Simulation summary

compound; system; method; remark; shortest bond from adsorbate O to surface Hf [Å]; largest change in C-O bond length on adsorption [Å]
CO₂ on amorphous HfO₂ bearing 6.7 nm⁻² F; coverage 0.84 per nm², intact; r2SCAN+rVV10; "one small patch, and a learned potential made the glass; the surface is metastable, as it has a lower form; a bond of the surface opens"; 2.37; 0.014